First-principles data

We ran r2SCAN+U on rhombohedral BaNi$_2$(PO$_4$)$_2$ [#148] and found that its percent change in lattice parameter a per 1% change in volume is 0.13 and its relative change in cell parameter c (%) for a relative volume change of 1% is 0.75.

When rhombohedral chromium(III) selenide is calculated with r²SCAN, the percent change in lattice parameter a per 1% change in volume is 0.29 and the relative change in cell parameter c (%) for a relative volume change of 1% is 0.43.

When layered perovskite distrontium ruthenate [#139] is calculated with r²SCAN, the percent change in lattice parameter a per 1% change in volume is 0.31 and the relative change in cell parameter c (%) for a relative volume change of 1% is 0.39.

When tetragonal FeAl$_2$O$_4$ (iron aluminate) [#141] is calculated with r2SCAN+U, the percent change in lattice parameter a per 1% change in volume is 0.36 and the relative change in cell parameter c (%) for a relative volume change of 1% is 0.29.

When Pr3Al4Si6 [P-3m1] is calculated with r²SCAN, the percent change in lattice parameter a per 1% change in volume is 0.33 and the relative change in cell parameter c (%) for a relative volume change of 1% is 0.35.

We ran r²SCAN on triclinic Ba$_7$Ag(BO$_3$)$_6$ [#2] and found that its percent change in lattice parameter a per 1% change in volume is 0.32, its per cent change in b-axis length for a unit-cell volume change of 1 per cent is 0.35 and its relative change in cell parameter c (%) for a relative volume change of 1% is 0.49.

We ran r²SCAN on orthorhombic CaZnO$_2$ [#62] and found that its percent change in lattice parameter a per 1% change in volume is 0.48, its per cent change in b-axis length for a unit-cell volume change of 1 per cent is 0.22 and its relative change in cell parameter c (%) for a relative volume change of 1% is 0.31.

When tetragonal Y$_5$Al$_3$C$_4$ [#127] is calculated with r²SCAN, the percent change in lattice parameter a per 1% change in volume is 0.36 and the relative change in cell parameter c (%) for a relative volume change of 1% is 0.28.

When trigonal MgHg$_4$S$_5$ [#156] is calculated with r2SCAN+rVV10, the percent change in lattice parameter a per 1% change in volume is 0.34 and the relative change in cell parameter c (%) for a relative volume change of 1% is 0.31.

When CaHPO3·H2O [P21/c] is calculated with r2SCAN+rVV10, the percent change in lattice parameter a per 1% change in volume is 0.65, the per cent change in b-axis length for a unit-cell volume change of 1 per cent is 0.25 and the relative change in cell parameter c (%) for a relative volume change of 1% is 0.14.

We ran r²SCAN on monoclinic NaP$_4$N$_7$ [#15] and found that its percent change in lattice parameter a per 1% change in volume is 0.41, its per cent change in b-axis length for a unit-cell volume change of 1 per cent is 0.35 and its relative change in cell parameter c (%) for a relative volume change of 1% is 0.21.

When tetragonal AgCd$_2$GaSe$_4$ [#121] is calculated with r2SCAN+rVV10, the percent change in lattice parameter a per 1% change in volume is 0.29 and the relative change in cell parameter c (%) for a relative volume change of 1% is 0.41.

When PrRuSi2 [P21/m] is calculated with r²SCAN, the percent change in lattice parameter a per 1% change in volume is 0.25, the per cent change in b-axis length for a unit-cell volume change of 1 per cent is 0.44 and the relative change in cell parameter c (%) for a relative volume change of 1% is 0.31.

We ran r²SCAN on ZrPdGe [Pnma] and found that its percent change in lattice parameter a per 1% change in volume is 0.39, its per cent change in b-axis length for a unit-cell volume change of 1 per cent is 0.32 and its relative change in cell parameter c (%) for a relative volume change of 1% is 0.29.

We ran r2SCAN+rVV10 on tetragonal Cu$_2$CdGeTe$_4$ [#121] and found that its percent change in lattice parameter a per 1% change in volume is 0.32 and its relative change in cell parameter c (%) for a relative volume change of 1% is 0.35.

When NaTa3O8 [Ibam] is calculated with r²SCAN, the percent change in lattice parameter a per 1% change in volume is 0.40, the per cent change in b-axis length for a unit-cell volume change of 1 per cent is 0.18 and the relative change in cell parameter c (%) for a relative volume change of 1% is 0.41.

We ran r²SCAN on tetragonal YbRu$_2$P$_2$ [#139] and found that its percent change in lattice parameter a per 1% change in volume is 0.22 and its relative change in cell parameter c (%) for a relative volume change of 1% is 0.56.

When rhombohedral MgCdO$_2$ [#166] is calculated with r²SCAN, the percent change in lattice parameter a per 1% change in volume is 0.36 and the relative change in cell parameter c (%) for a relative volume change of 1% is 0.29.

We ran r²SCAN on behoite (beryllium hydroxide) and found that its percent change in lattice parameter a per 1% change in volume is 0.44, its per cent change in b-axis length for a unit-cell volume change of 1 per cent is 0.36 and its relative change in cell parameter c (%) for a relative volume change of 1% is 0.20.

We ran r²SCAN on rhombohedral V$_5$Al$_2$C$_3$ [#166] and found that its percent change in lattice parameter a per 1% change in volume is 0.34 and its relative change in cell parameter c (%) for a relative volume change of 1% is 0.33.

When orthorhombic MgHf$_2$O$_5$ [#63] is calculated with r²SCAN, the percent change in lattice parameter a per 1% change in volume is 0.28, the per cent change in b-axis length for a unit-cell volume change of 1 per cent is 0.30 and the relative change in cell parameter c (%) for a relative volume change of 1% is 0.42.

When CuAu-type copper indium telluride is calculated with r2SCAN+rVV10, the percent change in lattice parameter a per 1% change in volume is 0.35 and the relative change in cell parameter c (%) for a relative volume change of 1% is 0.31.

When T2-MgAl$_2$C$_2$ is calculated with r²SCAN, the percent change in lattice parameter a per 1% change in volume is 0.27 and the relative change in cell parameter c (%) for a relative volume change of 1% is 0.47.

When rhombohedral Mg$_3$Ni$_5$O$_8$ [#166] is calculated with r2SCAN+U, the percent change in lattice parameter a per 1% change in volume is 0.33 and the relative change in cell parameter c (%) for a relative volume change of 1% is 0.34.